Computed values

Y12Ni2Sn3 (I4/mmm) / r2SCAN / net magnetic moment μ 0.0 μB/atom
Ba2La3Sb3As (P63/mcm) / r2SCAN / theoretical band gap 0.0 eV
lithium metasilicate (P31, no. 144) / r2SCAN / net magnetic moment μ 0.0 μB/atom
Dy2YO4I (Cmcm) / PBE / enthalpy of formation -3.2 eV atom⁻¹